DFT results

Q: What does DFT-r2SCAN give for Sn solute at the Ru(0001)∥bcc-Ta(110) CSL interface (one solute atom per 0.76 nm², matched at 6:5 surface cells, rotated by 19.5°, Ta strained by 0.2% and -1.8%) (remark: not checked against measurements; an idealized interface, with no sites tried inside the Ta; the conductor would break within itself first)?
A: The E_seg^FS (solute on the Ta fracture surface vs. substitutional in bulk Ru, negative if bound) is -1.58 eV.

Q: What does HSE06 (partly with r2SCAN force constants) + T-matrix give for a gallium-for-tin substitution in tetragonal rutile tin(IV) oxide (charge +1) (remark: not checked against measurements; the defect's scattering is probably a little low; a charged defect's resonance can depend on the cell's size)?
A: The lowest-lying phonon scattering resonance frequency, phase-shift derived, sharp or broad is 4.2 THz.

Task: estimate the r2SCAN-D4/SMD//B3LYP-D4 result for the combined attack of HF and H3O⁺ on a ZrF3-OZr(OH)3 cluster representing ZrO2 with Zr–O bond rupture in aqueous medium (3 further explicit waters, etchant at 1 mol/L, its parts already together, an alternative to the lowest path found, a path on which the metal first binds the new group) (remark: this method missed its lab check; the metal has fewer neighbors than in many solids, so may react far more easily than its film; the metal may hold too few waters; ωB97M-V's barriers on metals are below measured ones; forms with a further bridge, which can be much lower, were left out).
Answer: activation free energy at 25 °C (largest rise from the reactants or any earlier minimum) 38.6 kJ/mol

Q: What does LAK on r2SCAN geometries give for an O atom (bonded to 2 In and 1 Zn; to 3 In and 1 Zn without the defect; 3.04 Å from the defect) at an O vacancy holding one H (charge -1; as H on metal; the missing O was bonded to 3 In; nearest metals In at 2.1 Å, In at 2.2 Å, In at 2.3 Å, Zn at 3.1 Å and Zn at 3.2 Å) in amorphous indium-zinc oxide (1:1 In:Zn) (remark: such values missed their lab check; a learned potential made the glass; it may ionize in a larger cell; metals trap two of the electrons, and in HSE06 such forms are almost never as stable as charge +1)?
A: The ¹⁷O C_Q is 1.57 MHz.

Task: estimate the DFT-PBEsol result for the band of the O-H stretch of weakly hydrogen-bonded OH bonded to Al (the lower in wavenumber of 2 such; 6 modes per cell) on AlN(0001) with 0.75 ML OH and 0.25 ML H2O on the top-layer Al atoms (1.0 nm² cell) (remark: not checked against measurements; the slab has an unscreened polarization field).
Answer: IIR per cell (E ⊥ surface) 40 km/mol

Q: What does DFT-r2SCAN give for C on Si's site next to C on Si's site in beta-Si3N4 (P63/m) (in its lowest form at each charge) (remark: the supercell may bias an open shell's anisotropy; not checked against measurements)?
A: The slope of defect formation energy vs. (001) biaxial tensile strain, charge state +1, Fermi level at VBM is 187 meV/%, the strain derivative of the defect formation energy for uniaxial stress along [100] (tensile strain positive), charge state +1, EF at the VBM, minimum over defect orientations is -52 meV/% and the strain coefficient of the formation energy (tension positive) for uniaxial loading along [100] with free lateral relaxation, most positive over orientations, charge +1, Fermi level at EV is 166 meV/%.

Q: What does r2SCAN+rVV10 give for CF2 adsorbed on Si(111), with one OH on each top Si atom (coverage 0.87 per nm², intact) (remark: an idealized termination; at best metastable, as a reacted form is lower in r2SCAN+rVV10)?
A: The net atoms-in-molecules (Bader) charge on the adsorbate is 0.00 e and the VL shift upon adsorption is -0.02 eV.

Q: What does PBEsol on HSE06 geometries give for a sulfur-for-oxygen substitution adjacent to a lutetium-for-hafnium substitution in monoclinic hafnium(IV) oxide (P21/c) (charge 0, spin 1/2, on the O site with 3 Hf at a mean 2.08 Å, about C1 symmetry, nucleus: O with 3 Hf at 2.06 to 2.23 Å and 1 S at 2.35 Å, 2.35 Å from the atom with the most spin) (remark: this charge is never the stable one)?
A: The ¹⁷O A_iso is -36.5 MHz, the uniaxial hyperfine constant b of the oxygen-17 nucleus (A∥ = a + 2b) is -41.0 MHz, the ¹⁷O nuclear quadrupole coupling e²Qq/h is -2.79 MHz and the net unpaired spin inside the atomic Voronoi polyhedron is 0.258 electrons.

Task: estimate the LAK on r2SCAN geometries result for an In atom (bonded to 5 O; 3.21 Å from the defect) at interstitial H (charge -1; as a hydroxyl; nearest metals Zn at 2.3 Å, Zn at 2.4 Å, In at 2.8 Å, Zn at 3.0 Å and In at 3.0 Å) in amorphous indium-zinc oxide (1:2 In:Zn) (remark: such values missed their lab check, which had only other elements; a learned potential made the glass; it may ionize in a larger cell; metals trap two of the electrons, and in HSE06 such forms are almost never as stable as charge +1).
Answer: ¹¹⁵In nuclear quadrupole coupling constant (C_Q) 248 MHz

Task: estimate the PBEsol on rescaled r2SCAN geometries result for an unsupported nanowire of diameter 0.81 nm with its axis along [100], made of Al3Hf (I4/mmm) (D022 structure, 12 atoms per repeat, as Al9Hf3) (remark: functionals differ widely on its moments).
Answer: highest atom-resolved magnetic moment 0.00 Bohr magnetons

Q: What does HSE06 on r2SCAN geometries give for an O atom (bonded to 3 Ga; 3.44 Å from the defect) at an O vacancy (charge +2; the missing O was bonded to 2 Ga and 1 Zn; nearest metals Ga at 1.8 Å, Zn at 2.4 Å, Ga at 2.5 Å, Ga at 3.2 Å and Ga at 3.5 Å) in amorphous gallium-zinc oxide (5:1 Ga:Zn) (remark: such values missed their lab check; a learned potential made the glass)?
A: The ¹⁷O C_Q is 5.00 MHz.

Task: estimate the transition-state theory on RPBE//r2SCAN+rVV10 result for the reaction PH3(g) → PH2* + H* (dissociative adsorption; PH2 goes to the In atom and H to the As atom) at a threefold atom at the trench's edge and the dimer atom that it bears (bare In and bare As) on InAs(001)-β2(2×4), clean (2.96 nm² cell) (remark: r2SCAN+rVV10 missed its lab check on barriers).
Answer: log rate (base 10, s⁻¹ per free site) with the gas at 1 Torr as the initial state, at 400 °C -4.9, log rate (base 10, s⁻¹ per free site) with the gas at 1 Torr as the initial state, at 550 °C -3.4 and log rate (base 10, s⁻¹ per free site) with the gas at 1 Torr as the initial state, at 700 °C -2.4